Simulation summary

formula & symmetry & case & theory & remark & result \\
\hline
low-density amorphous InGaZnO$_{4}$ (5.53 g/cm³) & - & Ga atom (bonded to 5 O; 3.86 Å from the defect) at interstitial H (charge -1; as H on metal; nearest metals Ga at 1.7 Å, Zn at 1.8 Å, Zn at 2.1 Å, Zn at 3.3 Å and Ga at 3.7 Å) & LAK on r2SCAN geometries & such values missed their lab check; a learned potential made the glass; usually not the lowest form at this charge; includes a lasting rearrangement of the glass & ⁷¹Ga quadrupolar coupling constant C_Q -11.4 MHz \\
Cl-terminated Si(100)-(2×1) (one Cl per dimer atom) & - & one impact of a neutral 15 eV Ar atom, incident along the normal, aimed at a point 0.1 Å from the middle of the widest gap between the top atoms, on a line that passes 1.90 Å from Si 1.2 Å below the top and 0.15 Å from Si 2.5 Å below the top, slab at 0 K, at the moment of the greatest force on the projectile & HSE06 on r2SCAN geometries & not checked against measurements; one trajectory, not a mean & potential energy V (zero for the slab at rest with the projectile far away) 9.46 eV \\
formation of surface-bound Ta(N(CH$_{3}$)$_{2}$)4 and N(CH$_{3}$)$_{2}$ fragments from adsorbed Ta(N(CH$_{3}$)$_{2}$)5 on the (110) face of Al$_{3}$Ta terminated by Al atoms & - & - & harmonic transition-state theory on rev-vdW-DF2 & this method missed its lab check on barriers & log10 of the rate constant of the forward reaction in s⁻¹ at 200 °C 3.3; log10 of the rate constant of the forward reaction in s⁻¹ at 300 °C 4.2; log10 of the rate constant of the forward reaction in s⁻¹ at 400 °C 4.9; common logarithm of the rate constant of the back reaction in s⁻¹ per site, at 300 °C and unit coverages -8.3; log10 of the reactive sticking coefficient at 300 °C -7.0 \\
adsorbed AlF$_{2}$I on Al/Co-terminated CoAl(110) & - & - & detailed balance with unit sticking on r2SCAN+rVV10//rev-vdW-DF2 & the same calculation in rev-vdW-DF2 missed its lab check on binding energies; a pose with a barely broken bond is lower; some starts fell apart, so it may be short-lived; the slab's lower magnetic state isn't used & log10 of the desorption rate constant in s⁻¹ at 200 °C -3.8; log10 of the desorption rate constant in s⁻¹ at 300 °C -0.1; log10 of the desorption rate constant in s⁻¹ at 400 °C 2.5 \\
substitutional W at the In site with added H near the interface between amorphous Al$_{2}$O$_{3}$ and bixbyite In$_{2}$O$_{3}$(001) & - & 6.6 Å deep in bixbyite-phase In$_{2}$O$_{3}$, relative to interface 1 & HISS & one site in one model; shallow levels aren't counted; the passivant doesn't stay bonded at the defect & stable defect charge at E$_{F}$ = 0, with E$_{F}$ measured from the VBM of bixbyite In$_{2}$O$_{3}$ 4 e; stable charge state with the Fermi level at the conduction band minimum of bixbyite In$_{2}$O$_{3}$ 3 e \\
Si$_{2}$H$_{6}$ on Si-terminated C54-TiSi$_{2}$(111) & - & - & detailed balance with unit sticking on optB88-vdW//rev-vdW-DF2 & the same calculation in rev-vdW-DF2 missed its lab check on binding energies; some starts fell apart, so it may be short-lived & log10 of the desorption rate constant in s⁻¹ at 200 °C 10.7; log10 of the desorption rate constant in s⁻¹ at 300 °C 11.6; log10 of the desorption rate constant in s⁻¹ at 400 °C 12.2 \\
gaseous GaF3(NCMe) & - & name: (acetonitrile)trifluorogallium & ωB97X-D3(BJ) & - & Hirshfeld charge on Ga 0.64 e; Hirshfeld charge on each F atom -0.32 e; Hirshfeld charge on the acetonitrile ligand 0.33 e \\
elementary step TaCl$_{2}$* + * → TaCl* + Cl* on TaSi$_{2}$(10$\bar{1}$2) with Si termination & - & - & rev-vdW-DF2 & this method missed its lab check & forward activation barrier from the adsorbed reactant 0.22 eV \\
gallium mononitride (GaN) & - & Li on the Ga site complexed with a F interstitial ($\mathrm{Li_{Ga}}$–$\mathrm{F_{i}}$), lowest-energy configuration for each charge state & DD-r2SCAN & not checked against measurements & trap level E$_{t}$ − E$_{v}$ (−1/−2) 2.14 eV; linear pressure coefficient of ε(-1/-2) − E$_{VBM}$ 9 meV/GPa; pressure coefficient of E$_{C}$ − ε(-1/-2) 28 meV/GPa \\
wurtzite ZnO with Ga on 4.17% of the cation sites and compensating vacancies on 2.08% of the cation sites & - & stress-free, one quasi-random Zn45Ga2O48 cell & HSE & not checked against measurements & ε$_{⊥}$^S (static, E ⊥ c) 8.14; static dielectric constant parallel to c at constant strain, ε$_{∥}$^S 10.02 \\
bond scission of adsorbed CH$_{3}$O that gives HCHO* and H* on iridium (211) & - & - & RPBE//rev-vdW-DF2 & not checked against measurements & ΔE$_{rxn}$ (species adsorbed separately) -0.45 eV \\
reaction AlH2(acac)* → AlH(acac)* + H* on Cu(111) & - & acac: acetylacetonate & optB88-vdW//rev-vdW-DF2 & the same calculation in rev-vdW-DF2 missed its lab check; the saddle is mainly another motion than the bond's breaking; further bonds break past the saddle & forward activation barrier from the adsorbed reactant 0.23 eV; E$_{TS}$ relative to the gas-phase reactant -1.14 eV \\
ZrAu$_{4}$ & Pnma & structure optimized with r2SCAN, axes chosen so that c > a > b & r²SCAN & - & ballistic conductance per unit area across the (001) plane 0.328 ×10¹⁵ S/m²; ballistic conductance per unit area across the (100) plane 0.323 ×10¹⁵ S/m²; ballistic conductance per unit area across the (010) plane 0.418 ×10¹⁵ S/m²; ballistic conductance per unit area across the (110) plane 0.384 ×10¹⁵ S/m²; ballistic conductance per unit area across the (101) plane 0.321 ×10¹⁵ S/m²; ballistic conductance per unit area across the (011) plane 0.406 ×10¹⁵ S/m² \\
the transition state of the gas-phase reaction MoOCl4 + SiCl(OSiH3)3 → Mo(OSi(OSiH3)3)Cl5 & - & singlet path; second reactant: a molecular model of a chloride; surface modeled: silica & ωB97X-D3(BJ) & - & r_Si–Cl (breaking bond) 2.42 Å; Mayer bond order of the breaking Si–Cl bond 0.51; length of the forming Mo–Cl bond 2.51 Å; BO_Mayer(Mo–Cl) of the forming bond 0.66; length of the forming Si–O bond 1.86 Å; BO_Mayer(Si–O) of the forming bond 0.63 \\
In-Ga-Zn oxide (amorphous, 2:2:1 metal atomic ratio) & - & Zn atom (bonded to 5 O at 1.94 to 2.18 Å), pristine structure from quench run 2 & r2SCAN with semicore states & such values missed their lab check; a learned potential made the glass & nuclear quadrupole coupling constant C_Q of ⁶⁷Zn 13.2 MHz \\
moly disilicide (MoSi$_{2}$) & - & (5 4 $\bar{3}$) facet, C11b structure, unreconstructed, vicinal to (110) & GGA-PBEsol & not checked against measurements & vacuum work function 4.2 eV \\
polar orthorhombic (Pca21) Hf0.5Zr0.5O2 with Ga on 6.25% of the cation sites and compensating vacancies on 1.56% of the O sites & - & stress-free, one quasi-random Hf15Zr15Ga2O63 cell, lowest unconstrained path found for polarization reversal in 32 formula units & r2SCAN+rVV10 & not checked against measurements & ΔE$_{sw}$ (switching barrier) 30.1 meV per formula unit \\
Lu$_{4}$C$_{7}$ & P2$_{1}$/c & r2SCAN-optimized geometry with lattice parameters a < c < b & LAK + Boltzmann transport with a constant mean free path & the same calculation in r2SCAN missed its lab check; its Fermi surface is small, so slight doping could change this greatly; it has a gap, or nearly one, in some functional, so may be no metal; the mean Hall coefficient's sign depends on the scattering that is assumed; so anisotropic that a polycrystal's value can lie far from the mean & ordinary R$_{H}$ at 295 K (low-field limit, directional average, negative if electron-like) 22.5 ×10⁻¹⁰ m³/C \\
ordered Hf$_{0.5}$Zr$_{0.5}$O$_{2}$ & P2$_{1}$ & Ge on the Zr site (GeZr), ordered phase of the alloy & HSE & the host's gap may be too narrow & trap level E$_{t}$ − E$_{v}$ (0/−2) 3.90 eV; trap depth E$_{c}$ − E$_{t}$ (0/−2) 1.85 eV \\
gas-phase dissociative electron attachment e⁻ + AlH2(OMe) → AlH2 + OCH3⁻ & - & - & B2GP-PLYP-D3(BJ)//ωB97X-D3(BJ) & not checked against measurements & thermodynamic threshold energy at 0 K 3.46 eV \\
wurtzite beryllium monoxide & P6$_{3}$mc & vanadium on the Be site & HSE & - & nearest-neighbor V-O distance (charge state +3) 1.70 Å; distance of the V atom from the lattice site, charge +3 0.09 Å; nearest-neighbor V-O distance (charge state +2) 1.74 Å; distance of the V atom from the lattice site, charge +2 0.20 Å; nearest-neighbor V-O distance (charge state +1) 1.84 Å; distance of the V atom from the lattice site, charge +1 0.17 Å \\
ScAuSi & P$\bar{6}$m2 & r2SCAN-relaxed structure & GGA-PBEsol & - & average carrier speed at the Fermi level 4.43 ×10⁵ m/s \\
pair of neutral Na and Zr atoms in vacuum & - & energies in the center-of-mass system, collision at zero impact parameter, lowest state found & scalar-relativistic ωB97M-V & not checked against measurements & turning-point distance for a collision energy of 1 eV 2.180 Å; turning-point distance for a collision energy of 3 eV 1.895 Å; turning-point distance for a collision energy of 10 eV 1.561 Å; turning-point distance for a collision energy of 30 eV 1.274 Å; turning-point distance for a collision energy of 100 eV 0.949 Å; turning-point distance for a collision energy of 300 eV 0.699 Å \\
gallium monoarsenide (GaAs) & - & Al on the Ga site complexed with a missing Ga atom (AlGa–VGa), in the lowest-energy configuration along its migration path & r²SCAN & a rival form or path lies close; this method missed its lab check & minimum principal component of the elastic dipole tensor, charge state -3, Fermi level at the valence band maximum (positive for expansion) -6.0 eV; intermediate principal component of the defect elastic dipole in charge state -3, Fermi energy at the valence-band maximum, positive for a defect that expands the host -5.9 eV; highest elastic dipole principal value for the defect with charge -3, Fermi level at the top of the valence band (expansion positive) -5.8 eV \\